First-principles data

With DFT (r2SCAN), we obtain for Li3NiNCl (space group Pmmm) an E_form of -0.91 eV atom⁻¹.
With DFT (PBEsol), we obtain for BiSn2Te4 (space group R-3m) an E_form of -0.22 eV atom⁻¹.